First-principles data

1. Pb2KRb2F7 in C2/m: r²SCAN average electron effective mass 0.72 m_0
2. ordered AuInSe1.5S0.5 in C2: r²SCAN+rVV10 average electron effective mass 0.42 m_0
3. Al10Sr5Si14O48 in P1: r²SCAN average electron effective mass 0.57 m_0
4. C12H11N3O in P2_1: r²SCAN+rVV10 average electron effective mass 6.50 m_0
5. RbSnH in P21/m: r²SCAN+rVV10 average electron effective mass 0.18 m_0
6. Sn2In2RbBr7 in Imm2: r²SCAN+rVV10 average electron effective mass 0.69 m_0
7. Ca2PO3N in Pnma: r²SCAN average electron effective mass 0.64 m_0
8. MnCu2SiTe4 in I-42m: r²SCAN+rVV10 average electron effective mass 1.60 m_0
9. AgKTeF6 in P3: r²SCAN average electron effective mass 2.00 m_0
10. Mg4Nb2O9 in P-3c1: r²SCAN average electron effective mass 1.70 m_0
11. Ba2Si2O5(OH)2·H2O in Fdd2: r²SCAN average electron effective mass 0.48 m_0
12. NiP3O9 in Pccn: r²SCAN+U average electron effective mass 1.50 m_0
13. InAuHf in F-43m: r²SCAN average electron effective mass 0.40 m_0
14. C24H20N2O6 in P-1: r²SCAN+rVV10 average electron effective mass 18.00 m_0
15. Ba7EuIr2O12 in R32: r²SCAN average electron effective mass 45.00 m_0
16. BeHgSe2 in I-42d: r²SCAN average electron effective mass 0.16 m_0
17. Cd2Rb2SeS2 in C2/m: r²SCAN+rVV10 average electron effective mass 0.27 m_0
18. CaCr2P4O14 in P1: r²SCAN+U average electron effective mass 3.10 m_0
19. V4Si4O13 in P-1: r²SCAN+U average electron effective mass 47.00 m_0
20. HfEuSi2O7 in C2: r²SCAN average electron effective mass 0.50 m_0
21. C6H5N3O4 in P-1: r²SCAN+rVV10 average electron effective mass 13.00 m_0
22. SrLiSeI in R-3m: r²SCAN+rVV10 average electron effective mass 0.60 m_0
23. Sc4SeS5 in C2/m: r²SCAN average electron effective mass 0.45 m_0
24. KH2S4 in P1: r²SCAN+rVV10 average electron effective mass 2.30 m_0
25. Ca2MnPtO6 in C2/m: r²SCAN+U average electron effective mass 1.30 m_0
26. Ti2Mn2BaO7 in Imm2: r²SCAN+U average electron effective mass 2.60 m_0
27. FeSeO4·H2O in C2/c: r²SCAN+U average electron effective mass 0.56 m_0
28. NaRbSiF6 in P312: r²SCAN average electron effective mass 0.62 m_0
29. VLiCs2Se4 in Fddd: r²SCAN+rVV10 average electron effective mass 1.90 m_0
30. InAg2Cl5 in Cm: r²SCAN+rVV10 average electron effective mass 0.45 m_0
31. Na2Ba2B10O17(OH)2 in C2: r²SCAN average electron effective mass 0.66 m_0
32. Ba3VO5 in P4/ncc: r²SCAN+U average electron effective mass 4.30 m_0